First-principles data

[r2SCAN] Ag4RuO5 (space group P-1): magnetic moment = 0.3 μB per atom
[r2SCAN] Mo₃AlO₆ (space group R32, No. 155): ΔHf = -2.1 eV per atom
[HSE06] BiCd2AuS4 (space group Cmmm): calculated energy band gap = 0.0 eV
[DD-r²SCANH with spin-orbit coupling] α-Bi₂O₃ (space group P2₁/c, No. 14): excess of the smallest direct bandgap over the fundamental bandgap at the DD-r2SCANH level = 0.16 eV
[r²SCAN+U+rVV10] NaFeO₄Se (space group Pbca, No. 61): largest atomic magnetic moment = 3.88 μB, volume magnetization μ0M = 0.00 T, energetic preference for ferromagnetism over the lowest-lying alternative ordering = -141.3 meV per magnetic atom
[r2SCAN] Si₃N₄ (space group Pmn2₁, No. 31): compression modulus = 191 GPa [experiment: Si3N4 (β, P63/m): bulk modulus 225 GPa (ceramic, sintered with 2 wt% Al2O3 and 6 wt% Y2O3, over 99.5% dense)]
[r²SCAN+rVV10] ordered Sr₀.₅Ca₀.₅AuAs (space group P3̄m1, No. 164), (112̄4) surface plane: surface energy per unit area = 0.9 J m⁻²
[r2SCAN] TaWC2 (space group R-3m): ρ = 15.05 g/cm³, decomposition energy (negative if stable) = 230 meV per atom, cohesive energy Ec = 7.99 eV per atom, N(EF) = 0.37 per eV per atom
[PBEsol] CrRuPt4 (space group Pmmm): ρ = 18.15 g/cm³, decomposition energy (negative if stable) = 37 meV per atom, N(EF) = 1.03 per eV per atom
[r²SCAN+rVV10] TlPm₃Ca₃GeN₂ (space group R3̄m, No. 166): ΔHf = -1.0 eV per atom
[r²SCANh] CuAuS2 (space group C2/m): volume per atom = 21 Å3/atom
[PBEsol] Al₉Fe₆Ge (space group P4mm, No. 99), (001) surface plane, treated as non-magnetic: surface energy per unit area = 1.5 J m⁻²
[r2SCAN] LaGa3O3 (space group P-1): ρ = 6.76 g/cm³, decomposition energy (negative if stable) = 72 meV per atom, cohesive energy Ec = 5.04 eV per atom, N(EF) = 0.10 per eV per atom
[r²SCAN+rVV10] CoGeS₄ (space group P2, No. 3): ΔHf = -0.4 eV per atom
[r2SCAN] Fe₁₃Si₂ (space group P1̄, No. 2): ρ = 7.51 g/cm³, decomposition energy (negative if stable) = 11 meV per atom, cohesive energy Ec = 4.79 eV per atom, N(EF) = 0.52 per eV per atom
[r2SCAN] TaAgS₃ (space group Cc, No. 9): ρ = 5.89 g/cm³, decomposition energy (negative if stable) = -10 meV per atom, cohesive energy Ec = 4.72 eV per atom [experiment: TaAgS3 (phase not stated): density 6.82 g/cm³ (orthorhombic, layered)]
[r²SCAN+DMFT at 600 K with a fixed double counting, paramagnetic] VNbSe₈ (space group P422, No. 89), double counting: fixed, bands: r2scan, kelvin: 600: DMFT bandgap Eg in the PM phase = 0.0 eV, maximum persistent local moment μ_loc (one Cartesian component, paramagnetic DMFT) = 0.54 μB, maximum root-mean-square z component of the instantaneous local moment in DMFT = 1.85 μB
[r²SCAN+rVV10] SnSF₂ (space group P4/nmm, No. 129): ΔHf = -1.8 eV per atom
[r2SCAN] Tc₂WO₇ (space group I4̄m2, No. 119), (112) surface plane: surface energy per unit area = 0.9 J m⁻²
[r2SCAN] ZnCa₅O₆ (space group C2/m, No. 12): volume per atom = 13 Å3/atom
[r²SCAN+rVV10] SnIn₂Te (space group I4̄2d, No. 122): ΔHf = -0.2 eV per atom
[r2SCAN] Au5BO4 (space group P-42m): ρ = 11.90 g/cm³, decomposition energy (negative if stable) = 318 meV per atom, cohesive energy Ec = 3.84 eV per atom, N(EF) = 0.32 per eV per atom
[r2SCAN] Ga₅CrNb₁₂C₆ (space group P6̄2m, No. 189): ΔHf = -0.5 eV per atom
[r²SCAN+U] Ni₂ZnGeO₅ (space group P6₃/mmc, No. 194): ρ = 6.25 g/cm³, decomposition energy (negative if stable) = 217 meV per atom